Computed values

La2MoN4 in P21/c; r²SCAN with spin–orbit coupling; valence-band spin splitting Δv 0.00 meV; VB spin-splitting coefficient α 0.00 eV Å; spin-orbit-induced spin splitting in the conduction band 0.00 meV; conduction-band spin-splitting coefficient α 0.00 eV Å